formula, symmetry, system, functional, remark, result
rhombohedral NiO6PtSr2, "R-3, No. 148", "neutral O vacancy (VO), 40-atom supercell", optPBE-vdW, -, computed HOMO-LUMO gap 0.000 eV
GdNbO4, I41/a, "(001) surface, 5.5 Å film", DFT (PBEsol), -, surface energy σ 0.84 J/m2
Zr2PtPdAl2, P-6m2, -, HSE12, -, density of states within about 0.4 eV of the Fermi energy 0.468 states/eV per atom
tetragonal AgAsIn2Se2, "I-4m2, No. 119", "(100) facet, 4.3-Å-thick slab", HSE06 hybrid DFT, -, computed VBM–CBM gap 1.13 eV
orthorhombic NbRh, "Pmma, No. 51", "(110) facet, 7.8-Å-thick slab", r2SCAN meta-GGA, -, surface energy σ 2.61 J/m2
rhombohedral BaGaPdSr, "R3m, No. 160", "(11-20) facet, 4.4-Å-thick slab", N12-SX, -, electron work function 2.43 eV
trigonal CoMoRu5, "P3m1, No. 156", "Cu atom occupying a Ru lattice site (CuRu) (site 4 of 10), 10% Cu-doped", DFT (PBEsol), -, unit-cell edge length a 2.679 Å; c-axis lattice parameter 29.56 Å; average nearest-neighbor distance at the 12-coordinate dopant site 2.656 Å; atomic volume change ΔΩ/Ω0 -0.688 %
trigonal CoO6SeSr, "P312, No. 149", "(11-20) facet, 4.9-Å-thick slab", HSE06 hybrid DFT, -, max. atomic spin moment ms 2.008 μB
monoclinic Al4Mo, "Cm, No. 8", "Sn atom occupying an Al lattice site (SnAl) (site 6 of 7), 1/24 substitution", DFT (PBEsol), -, ΔE_sub 0.51 eV
Ir2PdSn4, R-3m, "(10-11) surface, 10.8 Å film", HSE06 hybrid DFT, -, density of states within about 0.2 eV of the Fermi energy 0.443 states/eV per atom
MgRhZn, -, "(001) film, about 14 Å thick (on the ordered crystal's own axes), with In for the outermost Mg", r2SCAN meta-GGA, -, computed VBM–CBM gap 0.00 eV
monoclinic Al3Ga3N7Sc, "Cm, No. 8", "Zn atom occupying an Al lattice site (ZnAl) (site 2 of 3), 1/9 substitution", HSE06 hybrid DFT, -, ΔE_sub 4.81 eV
In3Ag5, Amm2, -, DFT (PBEsol), -, "density of states within about 0.4 eV of the Fermi energy 0.263 states/eV per atom; mixing enthalpy (reference states: Ag and In, both in space group P63/mmc) -55.17 meV atom⁻¹"
monoclinic Mo3S2Se6V, "Pm, No. 6", -, r2SCAN+D3(BJ), -, computed VBM–CBM gap 0.00 eV
tetragonal La4PdRh, "P4/mcc, No. 124", -, HSE06 hybrid DFT, -, density of states within about 0.4 eV of the Fermi energy 0.925 states/eV per atom
ZnCrPO5, P-1, "neutral O vacancy (site 1 of 3), 32-atom cell, from the pure elements", r2SCAN meta-GGA, -, defect formation energy 4.62 eV
WMo3S4Se2Te2, P3m1, "neutral Se vacancy (site 2 of 2), 36-atom cell", rev-vdW-DF2, -, computed HOMO-LUMO gap 0.000 eV
ScZrTiAl, P4/nmm, "(100) surface, 8.3 Å film", MS1, doubtful: it includes the strain energy of another functional's geometry, surface energy σ 1.58 J/m2
monoclinic GeO4Ti, "C2/m, No. 12", "(100) facet, 14.0-Å-thick slab", HSE12s, -, computed VBM–CBM gap 3.97 eV
Pt2Si3, P63/mmc, "Pb substituting for Pt, 25% Pb", revTPSS, -, density of states within about 0.4 eV of the Fermi energy 0.298 states/eV per atom
triclinic Ge4SiSn, "P1, No. 1", "neutral Sn vacancy (VSn) (next to 4 Ge), 24-atom supercell", DFT-LDA, -, density of states within about 0.4 eV of the Fermi energy 0.176 states/eV per atom
tetragonal AgPd2Sc2, "P4/mbm, No. 127", "Zn atom occupying a Pd lattice site (ZnPd), 1/12 substitution", HSE06 hybrid DFT, -, density of states within about 0.4 eV of the Fermi energy 0.540 states/eV per atom
rhombohedral CsF12KOs2, "R-3m, No. 166", -, AM05, -, total magnetic moment per atom 0.38 μB per atom
Ta2Mo4BC3, Amm2, -, PET-MAD-S 1.6 (machine-learned potential), -, θD from elastic constants 450.6 K
tetragonal AuCu2Mg, "I4/mmm, No. 139", -, r2SCAN+SOC, -, E_f -0.22 eV per atom
tetragonal Ir2MoNi6Rh6W, "I-42m, No. 121", -, DFT (PBEsol), -, total magnetic moment per atom 0.10 μB per atom
orthorhombic Co2Ir2NbTi, "Amm2, No. 38", -, r2SCAN meta-GGA, -, volume 13.4 Å3/atom
monoclinic MgO4Ru, "P2/c, No. 13", "(001) facet, 12.6-Å-thick slab", r2SCAN meta-GGA, -, surface energy σ 1.14 J/m2
VPd2NiGe2, P21/m, "(001) surface, 14.4 Å film", DFT (PBEsol), -, surface energy σ 2.00 J/m2
tetragonal AlCuGa4Te8, "P-42m, No. 111", "In atom occupying a Ga lattice site (InGa), 1/8 substitution", HSE06 hybrid DFT, -, computed widest gap in the density of states around EF 1.000 eV; computed HOMO-LUMO gap 1.000 eV
InGa3Al2N6, P2, "neutral Ga vacancy (site 2 of 2), 24-atom cell, from the pure elements", SevenNet-0 (machine-learned potential), -, defect formation energy 7.25 eV
monoclinic AlAs3In2, "P21, No. 4", "neutral As vacancy (VAs) (next to 1 Al and 3 In), 48-atom supercell, referenced to the pure elements", DFT (PBEsol), -, defect formation energy 2.68 eV